Relaxed structures from a DFT study of SiICH3 adsorbed on Mo/Si-terminated tetragonal MoSi2(110)

They can include metastable forms and reference structures, such as a clean host or a free molecule. Learned potentials proposed many of the starting structures, and made any amorphous part.

A slab (CH3IMo28Si57), relaxed in rev-vdW-DF2 with the first 42 atoms held:
90
Lattice="12.0174 0 0 -6.0044 10.4182 0 0 0 25" pbc="T T F"
Si 10.746 0.245 6
Mo 8.155 0.744 6
Si 5.564 1.243 6
Si 3.021 1.733 6
Mo 0.43 2.232 6
Si 9.857 2.732 6
Si 7.314 3.222 6
Mo 4.723 3.721 6
Si 2.132 4.22 6
Si -0.411 4.71 6
Mo -3.002 5.209 6
Si 6.424 5.708 6
Si 3.881 6.198 6
Mo 1.29 6.697 6
Si -1.301 7.197 6
Si -3.844 7.686 6
Mo 5.583 8.186 6
Si 2.992 8.685 6
Si 0.449 9.175 6
Mo -2.142 9.674 6
Si -4.733 10.173 6
Mo 0 0 8.274
Si 9.426 0.499 8.274
Si 6.884 0.989 8.274
Mo 4.293 1.488 8.274
Si 1.702 1.988 8.274
Si -0.841 2.477 8.274
Mo 8.585 2.977 8.274
Si 5.994 3.476 8.274
Si 3.451 3.966 8.274
Mo 0.86 4.465 8.274
Si -1.731 4.964 8.274
Si 7.744 5.454 8.274
Mo 5.153 5.953 8.274
Si 2.562 6.452 8.274
Si 0.019 6.942 8.274
Mo -2.572 7.441 8.274
Si 6.854 7.941 8.274
Si 4.312 8.431 8.274
Mo 1.721 8.93 8.274
Si -0.871 9.429 8.274
Si -3.413 9.919 8.274
Mo 8.151 0.748 10.514
Mo 0.431 2.231 10.515
Mo 4.726 3.722 10.518
Mo -2.997 5.211 10.504
Mo 1.291 6.696 10.521
Si -3.834 7.686 10.547
Mo -2.14 9.672 10.502
Si 10.744 0.249 10.604
Si 5.566 1.241 10.564
Si 3.019 1.734 10.562
Si 9.862 2.73 10.565
Si 7.313 3.226 10.562
Si 2.135 4.215 10.569
Si -0.411 4.709 10.569
Si 6.43 5.701 10.577
Si 3.877 6.189 10.584
Si -1.292 7.193 10.561
Mo 5.573 8.193 10.569
Si 2.981 8.7 10.568
Si 0.436 9.179 10.562
Si -4.724 10.177 10.563
Mo 4.286 1.481 12.707
Mo 8.585 2.988 12.71
Mo 0.86 4.451 12.72
Mo -2.562 7.444 12.704
Mo 1.697 8.943 12.715
Mo 0.022 0.02 12.798
Si 9.397 0.531 12.85
Si 6.907 0.994 12.824
Si 1.678 1.976 12.815
Si -0.828 2.483 12.836
Si 5.973 3.433 12.819
Si 3.492 3.952 12.819
Si -1.761 4.963 12.817
Si 7.787 5.447 12.804
Mo 5.187 5.92 12.773
Si 0.044 6.947 12.831
Si 6.922 7.957 12.777
Si 4.152 8.287 12.84
Si -0.91 9.429 12.814
Si -3.373 9.913 12.831
Si 2.493 6.414 12.857
Si 5.023 9.289 14.761
I 5.533 6.656 15.557
H 9.512 0.346 16.074
C 3.982 9.79 16.263
H 3.215 9.04 16.498
H 4.652 9.895 17.131

A slab (CH3IMo28Si57), relaxed in rev-vdW-DF2 with the first 42 atoms held:
90
Lattice="12.0174 0 0 -6.0044 10.4182 0 0 0 25" pbc="T T F"
Si 10.746 0.245 6
Mo 8.155 0.744 6
Si 5.564 1.243 6
Si 3.021 1.733 6
Mo 0.43 2.232 6
Si 9.857 2.732 6
Si 7.314 3.222 6
Mo 4.723 3.721 6
Si 2.132 4.22 6
Si -0.411 4.71 6
Mo -3.002 5.209 6
Si 6.424 5.708 6
Si 3.881 6.198 6
Mo 1.29 6.697 6
Si -1.301 7.197 6
Si -3.844 7.686 6
Mo 5.583 8.186 6
Si 2.992 8.685 6
Si 0.449 9.175 6
Mo -2.142 9.674 6
Si -4.733 10.173 6
Mo 0 0 8.274
Si 9.426 0.499 8.274
Si 6.884 0.989 8.274
Mo 4.293 1.488 8.274
Si 1.702 1.988 8.274
Si -0.841 2.477 8.274
Mo 8.585 2.977 8.274
Si 5.994 3.476 8.274
Si 3.451 3.966 8.274
Mo 0.86 4.465 8.274
Si -1.731 4.964 8.274
Si 7.744 5.454 8.274
Mo 5.153 5.953 8.274
Si 2.562 6.452 8.274
Si 0.019 6.942 8.274
Mo -2.572 7.441 8.274
Si 6.854 7.941 8.274
Si 4.312 8.431 8.274
Mo 1.721 8.93 8.274
Si -0.871 9.429 8.274
Si -3.413 9.919 8.274
Mo 8.159 0.746 10.514
Mo 0.423 2.235 10.507
Mo 4.72 3.719 10.516
Mo -3.004 5.217 10.519
Mo 1.292 6.696 10.516
Mo 5.582 8.183 10.505
Si -4.743 10.177 10.547
Si 10.739 0.246 10.563
Si 5.566 1.246 10.605
Si 3.012 1.741 10.563
Si 9.858 2.736 10.56
Si 7.307 3.222 10.563
Si 2.13 4.221 10.569
Si -0.417 4.71 10.569
Si 6.425 5.706 10.566
Si 3.881 6.194 10.565
Si -1.298 7.189 10.581
Si -3.849 7.683 10.577
Si 3.007 8.682 10.56
Si 0.465 9.184 10.566
Mo -2.13 9.678 10.569
Mo 12.011 0.003 12.705
Mo 8.591 2.982 12.705
Mo 0.862 4.462 12.723
Mo 5.144 5.94 12.717
Mo 1.751 8.932 12.71
Si 9.405 0.506 12.826
Mo 4.269 1.51 12.802
Si 1.654 1.992 12.831
Si -0.825 2.473 12.814
Si 5.98 3.475 12.828
Si 3.462 3.949 12.812
Si -1.772 4.963 12.825
Si 7.755 5.425 12.818
Si 2.55 6.464 12.824
Si 0.071 6.894 12.842
Mo -2.61 7.43 12.772
Si 6.806 7.934 12.808
Si 4.353 8.421 12.82
Si -0.771 9.25 12.843
Si -3.472 9.957 12.774
Si 6.927 1.007 12.854
Si 4.75 0.063 14.774
I -2.682 8.235 15.566
H 6.722 0.863 16.061
C 5.914 0.146 16.268
H 0.337 9.581 16.509
H 5.345 0.509 17.138

A slab (CH3IMo28Si57), relaxed in rev-vdW-DF2 with the first 42 atoms held:
90
Lattice="12.0174 0 0 -6.0044 10.4182 0 0 0 25" pbc="T T F"
Si 10.746 0.245 6
Mo 8.155 0.744 6
Si 5.564 1.243 6
Si 3.021 1.733 6
Mo 0.43 2.232 6
Si 9.857 2.732 6
Si 7.314 3.222 6
Mo 4.723 3.721 6
Si 2.132 4.22 6
Si -0.411 4.71 6
Mo -3.002 5.209 6
Si 6.424 5.708 6
Si 3.881 6.198 6
Mo 1.29 6.697 6
Si -1.301 7.197 6
Si -3.844 7.686 6
Mo 5.583 8.186 6
Si 2.992 8.685 6
Si 0.449 9.175 6
Mo -2.142 9.674 6
Si -4.733 10.173 6
Mo 0 0 8.274
Si 9.426 0.499 8.274
Si 6.884 0.989 8.274
Mo 4.293 1.488 8.274
Si 1.702 1.988 8.274
Si -0.841 2.477 8.274
Mo 8.585 2.977 8.274
Si 5.994 3.476 8.274
Si 3.451 3.966 8.274
Mo 0.86 4.465 8.274
Si -1.731 4.964 8.274
Si 7.744 5.454 8.274
Mo 5.153 5.953 8.274
Si 2.562 6.452 8.274
Si 0.019 6.942 8.274
Mo -2.572 7.441 8.274
Si 6.854 7.941 8.274
Si 4.312 8.431 8.274
Mo 1.721 8.93 8.274
Si -0.871 9.429 8.274
Si -3.413 9.919 8.274
Mo 8.147 0.732 10.534
Mo 0.434 2.231 10.543
Mo 4.73 3.72 10.503
Si 2.146 4.224 10.545
Mo -3.002 5.211 10.519
Mo 1.291 6.71 10.506
Mo 5.583 8.181 10.52
Mo -2.148 9.678 10.509
Si 10.749 0.25 10.603
Si 5.564 1.243 10.56
Si 3.017 1.739 10.575
Si 9.858 2.724 10.608
Si 7.322 3.214 10.571
Si -0.412 4.723 10.552
Si 6.432 5.707 10.563
Si 3.884 6.189 10.561
Si -1.307 7.204 10.56
Si -3.849 7.687 10.564
Si 2.994 8.671 10.567
Si 0.428 9.169 10.561
Si -4.736 10.178 10.58
Mo 4.302 1.497 12.712
Mo 0.909 4.519 12.681
Mo 5.172 5.931 12.712
Mo -2.594 7.459 12.717
Si 9.32 0.3 12.819
Si 6.865 1.003 12.834
Mo 8.626 2.963 12.787
Si 6 3.468 12.795
Si 3.478 3.962 12.806
Si -1.748 5.013 12.84
Si 7.764 5.429 12.817
Si 2.566 6.452 12.793
Si 0.007 6.9 12.785
Si 6.834 7.97 12.827
Si 4.343 8.376 12.833
Mo 1.672 8.877 12.755
Si -0.916 9.435 12.805
Si -3.41 9.934 12.816
Mo 5.963 10.407 12.791
Si 1.713 2.02 12.883
Si -0.726 2.695 12.858
Si 10.335 1.448 14.481
I 1.796 9.052 15.545
C 10.359 1.623 16.358
H -0.958 2.424 16.635
H 9.352 1.872 16.721
H 10.681 0.676 16.813

A slab (CH3IMo28Si57), relaxed in rev-vdW-DF2 with the first 42 atoms held:
90
Lattice="12.0174 0 0 -6.0044 10.4182 0 0 0 25" pbc="T T F"
Si 10.746 0.245 6
Mo 8.155 0.744 6
Si 5.564 1.243 6
Si 3.021 1.733 6
Mo 0.43 2.232 6
Si 9.857 2.732 6
Si 7.314 3.222 6
Mo 4.723 3.721 6
Si 2.132 4.22 6
Si -0.411 4.71 6
Mo -3.002 5.209 6
Si 6.424 5.708 6
Si 3.881 6.198 6
Mo 1.29 6.697 6
Si -1.301 7.197 6
Si -3.844 7.686 6
Mo 5.583 8.186 6
Si 2.992 8.685 6
Si 0.449 9.175 6
Mo -2.142 9.674 6
Si -4.733 10.173 6
Mo 0 0 8.274
Si 9.426 0.499 8.274
Si 6.884 0.989 8.274
Mo 4.293 1.488 8.274
Si 1.702 1.988 8.274
Si -0.841 2.477 8.274
Mo 8.585 2.977 8.274
Si 5.994 3.476 8.274
Si 3.451 3.966 8.274
Mo 0.86 4.465 8.274
Si -1.731 4.964 8.274
Si 7.744 5.454 8.274
Mo 5.153 5.953 8.274
Si 2.562 6.452 8.274
Si 0.019 6.942 8.274
Mo -2.572 7.441 8.274
Si 6.854 7.941 8.274
Si 4.312 8.431 8.274
Mo 1.721 8.93 8.274
Si -0.871 9.429 8.274
Si -3.413 9.919 8.274
Mo 8.159 0.746 10.514
Mo 0.423 2.236 10.507
Mo 4.72 3.719 10.516
Mo -3.004 5.218 10.519
Mo 1.293 6.697 10.516
Mo 5.583 8.184 10.505
Si -4.743 10.178 10.547
Si 10.739 0.247 10.563
Si 5.566 1.246 10.605
Si 3.012 1.741 10.562
Si 9.859 2.737 10.56
Si 7.307 3.222 10.563
Si 2.13 4.222 10.569
Si -0.417 4.71 10.57
Si 6.426 5.707 10.566
Si 3.881 6.195 10.565
Si -1.298 7.189 10.581
Si -3.849 7.683 10.577
Si 3.007 8.682 10.56
Si 0.465 9.185 10.566
Mo -2.13 9.679 10.568
Mo 12.011 0.004 12.705
Mo 8.591 2.983 12.705
Mo 0.862 4.463 12.723
Mo 5.144 5.941 12.717
Mo 1.75 8.933 12.71
Si 9.405 0.507 12.826
Mo 4.269 1.511 12.801
Si 1.654 1.993 12.831
Si -0.825 2.474 12.814
Si 5.981 3.476 12.828
Si 3.463 3.95 12.813
Si -1.771 4.964 12.825
Si 7.756 5.426 12.818
Si 2.551 6.465 12.824
Si 0.072 6.895 12.842
Mo -2.609 7.431 12.773
Si 6.806 7.934 12.808
Si 4.353 8.421 12.82
Si -0.772 9.25 12.842
Si -3.471 9.957 12.774
Si 6.928 1.009 12.856
Si 4.756 0.067 14.771
I -2.679 8.237 15.566
H 6.71 0.879 16.083
C 5.914 0.142 16.269
H 0.354 9.58 16.493
H 5.334 0.474 17.145
